| formula | case | functional | remark | result |
|---|---|---|---|---|
| bare Si(100), with buckled dimers (p(2×2)) | C atom (bonded to 3 F and C; one of 2 alike) of intact adsorbed hexafluoroacetylacetone (enol), coverage 0.85 per nm² | HSE06 ΔSCF on r²SCAN+rVV10 geometries | its lab check passed, but had no case like this; less sure, as electrons probably drifted into a level that the hole pulls down | C 1s binding energy (referenced to the vacuum level of the adsorbate-free surface, calibrated to one measured line) 297.44 eV |
| adsorbate-free Mo(110) | C atom (in C4H9S; bonded to 2 H and 2 C; the lower in binding energy of 2 such) of reacted BuSH (split into C4H9S (on Mo) and H (on Mo)), 0.89 nm⁻² coverage | r²SCAN ΔSCF on r²SCAN+rVV10 geometries | its lab check passed, but had no case like this; other products may be lower | Fermi-referenced C 1s XPS binding energy calibrated to a single measured peak 284.86 eV |
| adsorbate-free Rh(111) | C atom (bonded to F, and to 3 Rh of the surface) of intact adsorbed CF, 1.01 nm⁻² coverage | PBEsol ΔSCF on r²SCAN+rVV10 geometries | its lab check passed, but had no case like this | Fermi-referenced C 1s XPS binding energy calibrated to a single measured peak 285.63 eV |
| clean TiN(100) | C atom (bonded to 2 C and O, and to Ti of the surface) of intact adsorbed hexafluoroacetylacetone (enol), 0.86 nm⁻² coverage | PBEsol ΔSCF on r²SCAN+rVV10 geometries | its lab check passed, but had no case like this; at best metastable, as a reacted form is lower | Fermi-referenced C 1s XPS binding energy calibrated to a single measured peak 285.99 eV |
| adsorbate-free W(110) | C atom (in C2H6N; bonded to 3 H and N; one of 4 alike) of reacted Sn(NMe2)4 (split into C4H12N2Sn (on W) and 2 × C2H6N (on W)), 0.88 nm⁻² coverage | PBEsol ΔSCF on r²SCAN+rVV10 geometries | its lab check passed, but had no case like this; other products may be lower | Fermi-referenced C 1s XPS binding energy calibrated to a single measured peak 285.33 eV |
| Si-terminated (0001) surface of 4H-SiC with one hydrogen atom adsorbed on each terminal Si | C atom (in C3H9Si; bonded to 3 H and Si; one of 3 alike) of the adsorbed product of the step Si-H* + SiMe3(NMe2) → Si-SiMe3* + HNMe2, 1.02 nm⁻² coverage | r²SCAN ΔSCF on r²SCAN+rVV10 geometries | its lab check passed, but had no case like this; the product may have lower forms | C 1s binding energy (referenced to the vacuum level of the adsorbate-free surface, calibrated to one measured line) 288.83 eV; C 1s binding energy shift relative to the substrate peak 0.87 eV; ΔBE_initial(C 1s) vs. substrate peak -0.57 eV; final-state term of ΔEB(C 1s) relative to the substrate peak 1.44 eV |
| bare m-HfO2(-111) surface | C atom (bonded to O and Mo, and to O of the surface) of intact adsorbed Mo(CO)6, 0.76 nm⁻² coverage | r²SCAN ΔSCF on r²SCAN+rVV10 geometries | its lab check passed, but had no case like this; less sure, as electrons probably drifted into a level that the hole pulls down | C 1s binding energy (referenced to the vacuum level of the adsorbate-free surface, calibrated to one measured line) 292.08 eV |
| adsorbate-free Ru(0001) | C atom (bonded to 3 H and C; one of 2 alike) of intact adsorbed AlMe2(OiPr), 0.99 nm⁻² coverage | r²SCAN ΔSCF on r²SCAN+rVV10 geometries | its lab check passed, but had no case like this; at best metastable, as a reacted form is lower | Fermi-referenced C 1s XPS binding energy calibrated to a single measured peak 284.76 eV |
| bare Al(111) | C atom (bonded to 3 H and Si; one of 3 alike) of intact adsorbed SiMe3(NMe2), coverage 0.91 per nm² | RPBE ΔSCF on r²SCAN+rVV10 geometries | its lab check passed, but had no case like this; the hole is probably overscreened in this small cell | Fermi-referenced C 1s XPS binding energy calibrated to a single measured peak 285.07 eV |
| α-cristobalite SiO2(101) with 4.9 single silanols per nm² | C atom (in C12H15Hf; bonded to 3 H and C; one of 2 alike) of the adsorbed product of the step O-Hf(MeCp)2(OMe)* → O-HfH(MeCp)2* + H2C=O (earlier: Hf(MeCp)2Me(OMe) binds at O-H and loses Me as CH4), coverage 0.61 per nm² | r²SCAN ΔSCF on r²SCAN+rVV10 geometries | its lab check passed, but had no case like this; the product may have lower forms | C 1s binding energy (referenced to the vacuum level of the adsorbate-free surface, calibrated to one measured line) 290.62 eV |
| clean RuAl(110) | C atom (bonded to 3 H and N; one of 3 alike) of intact adsorbed AlH3(NMe3), 1.00 nm⁻² coverage | RPBE ΔSCF on r²SCAN+rVV10 geometries | its lab check passed, but had no case like this; partly dissociated, with a bond stretched by over 18%; the hole is probably overscreened in this small cell; a charge-transfer final state, so the main line may lie higher | Fermi-referenced C 1s XPS binding energy calibrated to a single measured peak 286.77 eV |
| adsorbate-free Co(0001) | C atom (bonded to 3 H and C) of intact adsorbed acetic acid, 1.19 nm⁻² coverage | PBEsol ΔSCF on r²SCAN+rVV10 geometries | the hole is probably overscreened in this small cell | Fermi-referenced C 1s XPS binding energy calibrated to a single measured peak 285.91 eV |
| Ir(111), with a quarter layer of O in fcc hollows (2×2) | C atom (in C10H28N5Ta; bonded to 3 H and N; one of 9 alike) of reacted Ta(NMe2)5 (split into C10H28N5Ta (on Ir and O) and 2 × H (on Ir)), coverage 0.98 per nm² | PBEsol ΔSCF on r²SCAN+rVV10 geometries | its lab check passed, but had no case like this; other products may be lower | Fermi-referenced C 1s XPS binding energy calibrated to a single measured peak 285.54 eV |
| gaseous hexafluoroethane (C2F6) | C atom (bonded to 3 F and C; one of 2 alike), isolated molecular species | PBEsol ΔSCF on r²SCAN+rVV10 geometries | - | C 1s binding energy (referenced to the vacuum level, calibrated to one measured line) 299.43 eV; C 1s core-level shift with respect to C bound to 4 H atoms in gaseous CH4 8.59 eV |
| bare non-crystalline InGaZnO4 | C atom (bonded to 2 H and C, and to O of the surface) of intact adsorbed C2H4, 0.86 nm⁻² coverage | PBEsol ΔSCF on r²SCAN+rVV10 geometries | its lab check passed, but had no case like this; one small patch, and a learned potential made the glass; a bond of the surface opens | C 1s binding energy (referenced to the vacuum level of the adsorbate-free surface, calibrated to one measured line) 291.57 eV |
| adsorbate-free Cu(111) | C atom (bonded to 3 H and O) of intact adsorbed SiMe3(OMe), 1.14 nm⁻² coverage | r²SCAN ΔSCF on r²SCAN+rVV10 geometries | its lab check passed, but had no case like this | Fermi-referenced C 1s XPS binding energy calibrated to a single measured peak 286.19 eV |
| H/Si0.5Ge0.5(100)-(2×1) with two H per dimer, one on each atom | C atom (in C5H9N2, which has no bond to the surface; bonded to H, C and N; one of 2 alike) of reacted 1,3-dimethylimidazol-2-ylidene (turned into C5H9N2 (with H from the slab, with no bond to the surface)), 0.82 nm⁻² coverage | PBEsol ΔSCF on r²SCAN+rVV10 geometries | one random arrangement of the alloy; other products may be lower | C 1s binding energy (referenced to the vacuum level of the adsorbate-free surface, calibrated to one measured line) 290.32 eV |
| β-Si3N4 (0001) with surface densities of 6.0 nm⁻² for NH2 and 6.0 nm⁻² for NH | C atom (in C6H23HfN6Ti; bonded to 3 H and N; one of 6 alike) of the adsorbed product of the step Hf-N-H* + Ti(NMe2)4 → Hf-N-Ti(NMe2)3* + HNMe2 (earlier: HfCl4 binds at N-H and loses Cl as HCl, then NH3 replaces the grafted group's Cl with NH2, releasing HCl (three times)), 0.67 nm⁻² coverage | r²SCAN ΔSCF on r²SCAN+rVV10 geometries | its lab check passed, but had no case like this; the product may have lower forms | C 1s binding energy (referenced to the vacuum level of the adsorbate-free surface, calibrated to one measured line) 288.99 eV |
| bare NiSi(010), in the setting Pnma, whose b is the shortest axis | C atom (in C2H3O; bonded to 3 H and C) of reacted acetic acid (split into C2H3O (on Ni and Si) and OH (on Si)), coverage 0.89 per nm² | RPBE ΔSCF on r²SCAN+rVV10 geometries | its lab check passed, but had no case like this; the thin slab distorts; the surface is metastable, as it has a lower form; other products may be lower | Fermi-referenced C 1s XPS binding energy calibrated to a single measured peak 284.31 eV |
| hydroxylated α-Al2O3(0001), with 15.3 bridging OH per nm² | C atom (in C6H17HfN2O; bonded to 3 H and C; one of 2 alike) of the adsorbed product of the step O-Hf(NEtMe)3* + H2O → O-Hf(NEtMe)2(OH)* + HNEtMe (earlier: Hf(NEtMe)4 binds at O-H and loses NEtMe as HNEtMe), coverage 0.73 per nm² | PBEsol ΔSCF on r²SCAN+rVV10 geometries | its lab check passed, but had no case like this; the product may have lower forms | C 1s binding energy (referenced to the vacuum level of the adsorbate-free surface, calibrated to one measured line) 288.78 eV |
| gaseous propionic acid (EtCOOH) | C atom (bonded to 2 O and C), isolated molecular species | RPBE ΔSCF on r²SCAN+rVV10 geometries | - | C 1s binding energy (referenced to the vacuum level, calibrated to one measured line) 294.68 eV; C 1s core-level shift with respect to C bound to 4 H atoms in gaseous CH4 3.83 eV |
| bare C54-TiSi2(001) | C atom (in C2H6N; bonded to 3 H and N; one of 6 alike) of reacted Sn(NMe2)4 (split into C2H6NSn (on Si and Ti), 2 × C2H6N (on Ti) and C2H6N (on Si)), coverage 0.64 per nm² | r²SCAN ΔSCF on r²SCAN+rVV10 geometries | its lab check passed, but had no case like this; the thin slab distorts; the surface is metastable, as it has a lower form; other products may be lower | Fermi-referenced C 1s XPS binding energy calibrated to a single measured peak 285.49 eV |